First-principles data

Pd12Zr2GeSi3 (P-6) was studied in PBEsol (remark: doubtful: it includes the strain energy of another functional's geometry), where its ΔH_mix relative to Pd4GeSi (P-6) and Pd4ZrSi (P-6) equals -7.078 meV atom⁻¹.